Simulation summary

r2SCAN predicts that V2Pd9Te (P4/mmm) has a net magnetization of 0.00 μ_B/atom. r²SCAN+U+rVV10 predicts that Cl<sub>2</sub>I<sub>4</sub>K<sub>2</sub>Mo (C2/m) has a net magnetization of 0.22 μ_B/atom. r²SCAN+U gives EuMnO<sub>3</sub> (europium manganite) (Pnma) a net magnetization of 2.00 μ_B/atom. r2SCAN predicts that Pt<sub>3</sub>Rh<sub>2</sub> (I4/mmm) has a net magnetization of 0.00 μ_B/atom. r²SCAN+U gives Cd<sub>2</sub>MnNpO<sub>6</sub> (R-3) a net magnetization of 0.60 μ_B/atom. r2SCAN gives LaZrNi10 (Pmmm) a net magnetization of 0.27 μ_B/atom. r2SCAN predicts that CuSeO<sub>4</sub>·H<sub>2</sub>O (P-1) has a net magnetization of 0.00 μ_B/atom. r2SCAN gives LaBiPuO2 (I4mm) a net magnetization of 0.00 μ_B/atom. r²SCAN+U predicts that NaPuWO4(SeO4) (I-4) has a net magnetization of 0.42 μ_B/atom. r2SCAN gives CuFe<sub>2</sub>La<sub>6</sub> (Immm) a net magnetization of 0.03 μ_B/atom. r2SCAN gives Ag<sub>2</sub>Cs<sub>3</sub>F<sub>9</sub>Rb (P-3m1) a net magnetization of 0.00 μ_B/atom. r²SCAN+U gives CeTiF7 (P21) a net magnetization of 0.11 μ_B/atom. r2SCAN predicts that NiGaCr4S8 (F-43m) has a net magnetization of 0.00 μ_B/atom. r2SCAN predicts that EuPdSn (Pnma) has a net magnetization of 0.00 μ_B/atom. r2SCAN gives Fe14ZnAl (P4/mmm) a net magnetization of 2.25 μ_B/atom. r²SCAN+U+rVV10 gives CoF<sub>12</sub>Os<sub>2</sub> (P-1) a net magnetization of 0.00 μ_B/atom. r2SCAN predicts that USiSe (I4/mmm) has a net magnetization of 0.72 μ_B/atom. r2SCAN gives NiRu<sub>3</sub>Sb<sub>8</sub> (P2/m) a net magnetization of 0.05 μ_B/atom. r2SCAN predicts that BaInSr (C2/m) has a net magnetization of 0.00 μ_B/atom. r2SCAN gives Co<sub>3</sub>IrZr<sub>2</sub> (R-3m) a net magnetization of 0.65 μ_B/atom. r2SCAN gives Cu<sub>3</sub>O<sub>16</sub>P<sub>4</sub>Pb<sub>3</sub> (C2/c) a net magnetization of 0.04 μ_B/atom. r²SCAN+U+rVV10 predicts that Co<sub>5</sub>MgNiO<sub>12</sub> (P1) has a net magnetization of 0.00 μ_B/atom. r2SCAN predicts that MoMn2P (Cmcm) has a net magnetization of 0.00 μ_B/atom. r2SCAN gives Cu3MgV4O14 (P1) a net magnetization of 0.05 μ_B/atom. r2SCAN gives MnNi<sub>3</sub>P<sub>4</sub>Y<sub>2</sub> (P-4m2) a net magnetization of 0.00 μ_B/atom. r2SCAN predicts that Cs<sub>3</sub>EuF<sub>6</sub> (R-3m) has a net magnetization of 0.60 μ_B/atom. r2SCAN gives CsF<sub>7</sub>Gd<sub>2</sub> (Cmmm) a net magnetization of 0.00 μ_B/atom. r²SCAN+U predicts that Fr2Li2CoO4 (P-1) has a net magnetization of 0.00 μ_B/atom. r²SCAN+U+rVV10 predicts that CrCuH<sub>12</sub>N<sub>4</sub>O<sub>4</sub> (C2/c) has a net magnetization of 0.00 μ_B/atom. r2SCAN predicts that EuSi2O2N2 (P1) has a net magnetization of 1.00 μ_B/atom. r2SCAN gives B<sub>7</sub>Co<sub>4</sub>Nb<sub>3</sub> (Cmcm) a net magnetization of 0.09 μ_B/atom. r²SCAN+U predicts that Ba2NiF6 (P-3m1) has a net magnetization of 0.00 μ_B/atom.